formula; case; functional; remark; base-10 logarithm of the unimolecular rate constant from the adsorbed state in s⁻¹ at 250 °C
a-SiO2 slab with 4.1 surface OH per nm²; "reaction O-H* + Ru(tmm)(CO)3 → O-Ru(CO)3(tmm·H)* (Ru(tmm)(CO)3 = tricarbonyl(trimethylenemethane)ruthenium) at a full inhibitor layer of trimethoxy(propyl)silane (bound by Si(nPr)(OMe)3 + H* → SiC5H13O2* + CH4O; 2.8 per nm²), 1.45 nm² cell, gas at 10 Pa"; transition-state theory on rev-vdW-DF2//r2SCAN+rVV10; "not checked against measurements; an upper limit; from a constrained structure, not a true saddle; one patch of a glass that a learned potential made; the slab has a lower form; the true top may be higher; with estimated vibrations"; -9.3